Calculated properties

According to PBEsol, the (010) surface of Cu2HfS3 in P21/m (3.6 Å film) has a surface energy of 0.4 J/m2. According to HSE06, the (110) surface of Mg3Au2Zn in P4/mmm (11.7 Å film) (remark: doubtful: it includes the strain energy of another functional's geometry) has a surface energy of 0.8 J/m2. According to HSE06, MnRh5In4(110) surface in P4/mmm, no. 123 (6.7 Å thick layer) (remark: doubtful: it includes the strain energy of another functional's geometry) has a surface energy of 1.5 J/m2. According to PBEsol, SrMgAg2Zn2(11-20) surface in P-3m1, no. 164 (9.0 Å thick layer) has a surface energy of 0.9 J/m2. At the rev-vdW-DF2 level, Ca2In(010) surface in Pnma, no. 62 (8.0 Å thick layer) (remark: doubtful: it includes the strain energy of another functional's geometry) shows a surface energy of 0.8 J/m2. At the LDA level, Ir4CoAl5(101) surface in P4/mmm, no. 123 (11.6 Å thick layer) (remark: doubtful: it includes the strain energy of another functional's geometry) shows a surface energy of 3.4 J/m2. According to HSEsol, Ir2Si(110) surface in Fm-3m, no. 225 (11.9 Å thick layer) (remark: doubtful: it includes the strain energy of another functional's geometry) has a surface energy of 2.5 J/m2. At the LDA level, the (001) face of SnS (stannous sulfide) in P4/nmm, no. 129 (5.7 Å thick layer) (remark: doubtful: it includes the strain energy of another functional's geometry) shows a surface energy of 0.3 J/m2. At the PET-OMat-S (machine-learned potential) level, TaNb3As2P2(010) surface in Cm, no. 8 (8.4 Å thick layer) shows a surface energy of 2.4 J/m2. At the HSE06 level, La3BiSe2(10-10) surface in P-3m1, no. 164 (3.8 Å thick layer) (remark: doubtful: it includes the strain energy of another functional's geometry) shows a surface energy of 0.9 J/m2. According to PET-OMat-S (machine-learned potential), ordered ScTe0.5Se0.5(11-20) surface in P-6m2, no. 187 (3.9 Å thick layer) has a surface energy of 0.4 J/m2. At the HSE06 level, the (110) surface of AuCu4 in I4/m (16.5 Å film) (remark: doubtful: it includes the strain energy of another functional's geometry) shows a surface energy of 1.4 J/m2. Experiment gives Cu0.8Au0.2 (alloy) a mean surface energy of 1.16 J/m² (1123 K). According to PBEsol, Ta3Ge2(100) surface in P4/mbm, no. 127 (6.8 Å thick layer) has a surface energy of 2.4 J/m2. According to r²SCAN+rVV10, AuCu3Al2(001) surface in I41/amd, no. 141 (23.0 Å thick layer) has a surface energy of 2.0 J/m2. According to PET-MAD-S 1.6 (machine-learned potential), RbCl2F(010) surface in Cm, no. 8 (6.9 Å thick layer) has a surface energy of 0.1 J/m2. At the SevenNet-l3i5 (machine-learned potential) level, the (11-20) surface of CsRbLa2O4 in P-6m2 (9.3 Å film) shows a surface energy of 0.5 J/m2. At the PBEsol level, RuRh2(11-20) surface in P-3m1, no. 164 (5.3 Å thick layer) shows a surface energy of 3.1 J/m2. According to PBEsol, the (100) surface of Sc5In2Al in I4/mmm (4.5 Å film) has a surface energy of 1.1 J/m2. At the BEEF-vdW level, TiVN(100) surface in P4/nmm, no. 129 (7.5 Å thick layer) shows a surface energy of 2.7 J/m2. According to WC, Au2Cu3(0001) surface in R-3m, no. 166 (14.3 Å thick layer) (remark: doubtful: it includes the strain energy of another functional's geometry) has a surface energy of 1.4 J/m2. Experiment gives Cu0.6Au0.4 (alloy) a mean surface energy of 0.93 J/m² (1123 K). At the LDA level, the (11-20) surface of KNaCd2Sb2 in P-3m1 (7.2 Å film) (remark: doubtful: it includes the strain energy of another functional's geometry) shows a surface energy of 0.5 J/m2. According to HSE06, LaYAgCu(110) surface in F-43m, no. 216 (5.1 Å thick layer) (remark: doubtful: it includes the strain energy of another functional's geometry) has a surface energy of 0.9 J/m2. According to SG4, Sc6PAs5(010) surface in C2/m, no. 12 (5.7 Å thick layer) (remark: doubtful: it includes the strain energy of another functional's geometry) has a surface energy of 1.6 J/m2. According to PBEsol, the (100) surface of CoNi3 in Imm2 (6.1 Å film) has a surface energy of 2.8 J/m2. At the HISS level, the (100) surface of CaNiGe in P4/nmm (10.3 Å film) (remark: doubtful: it includes the strain energy of another functional's geometry) shows a surface energy of 0.9 J/m2. According to PET-OMat-S (machine-learned potential), the (010) surface of In2GaSb3 in Imm2 (20.3 Å film) has a surface energy of 0.4 J/m2. At the PBEsol level, HfNb2VN4(11-20) surface in P3m1, no. 156 (4.4 Å thick layer) shows a surface energy of 2.6 J/m2. According to LDA, IrPTe(001) surface in P21/c, no. 14 (9.1 Å thick layer) (remark: doubtful: it includes the strain energy of another functional's geometry) has a surface energy of 1.2 J/m2. At the WC level, Au3Ag(100) surface in I4/mmm, no. 139 (4.1 Å thick layer) (remark: doubtful: it includes the strain energy of another functional's geometry) shows a surface energy of 1.2 J/m2. At the HSE06 level, AuAgCu2(110) surface in Pmmm, no. 47 (6.6 Å thick layer) (remark: doubtful: it includes the strain energy of another functional's geometry) shows a surface energy of 1.0 J/m2. According to HSE06, CoPtNi3(11-20) surface in R3m, no. 160 (7.7 Å thick layer) (remark: doubtful: it includes the strain energy of another functional's geometry) has a surface energy of 1.7 J/m2. According to r2SCAN, ordered LaSe0.8S0.2(100) surface in I4/mmm, no. 139 (4.2 Å thick layer) has a surface energy of 1.0 J/m2.